| Crystal | System | Functional | Remark | Dissociation energy at 0 K [eV] |
|---|---|---|---|---|
| gas-phase dissociation GaH(NMe2)2⁺ → GaH(NMe2) + NMe2⁺ (rearranged) | - | ωB97M-V//ωB97X-D3(BJ) | not checked against measurements | 1.47 |
| gas-phase dissociation SiCl3(hfac)⁺ → SiCl2(hfac) + Cl⁺ | hfac: hexafluoroacetylacetonato | ωB97M-V//ωB97X-D3(BJ) | not checked against measurements | 5.36 |
| gas-phase dissociation TePhCl⁺ → TePh⁺ + Cl | - | ωB97M-V//ωB97X-D3(BJ) | not checked against measurements | 2.59 |
| gas-phase dissociation MnCp(CO)(PH3)⁺ → Mn(CO)(PH3)⁺ + Cp | - | ωB97M-V//ωB97X-D3(BJ) | not checked against measurements; a ground state's spin is unsure | 3.33 |